Simulation summary

The Sb_Ge defect in Ge1 Si7 (R3) (1 in 4) was studied in revPBE (remark: doubtful: it includes the strain energy of another functional's geometry), where its substitution energy equals 0.56 eV.
Within PBE, the Cd_In defect (next to 1 Ga, 2 S and 1 Se) in Ga2 In2 S3 Se1 (Pm) (1 in 8) is found to have a substitution energy of 1.04 eV.
The Sb_Bi defect (site 2 of 2) in Bi2 Ge1 Te4 (R3m) (1 in 8) was studied in rev-vdW-DF2, where its substitution energy equals 0.23 eV.
Within PBEsol, the Ge_In defect in Cu1 In2 S4 (I4_1/amd) (1 in 8) is found to have a substitution energy of 0.25 eV.
Within WC, Sb substituting for Pb (next to 5 S and 1 Te) in Pb7S5Te2 (P-1) (1 in 14) (remark: doubtful: it includes the strain energy of another functional's geometry) is found to have a substitution energy of 1.28 eV.
Within PBEsol, the F_O defect in hexagonal GeO2 (1 in 18) (remark: doubtful) is found to have a substitution energy of 1.29 eV.
Within optB88-vdW, the As_Se defect (site 1 of 4) in Mo1 S2 Se2 W1 (Pm) (1 in 8) (remark: doubtful: it includes the strain energy of another functional's geometry) is found to have a substitution energy of 1.44 eV.
Within LDA, the Bi_Ge defect (site 2 of 6) in Ge6 Pb1 Si5 (P3m1) (1 in 18) (remark: doubtful: it includes the strain energy of another functional's geometry) is found to have a substitution energy of 1.34 eV.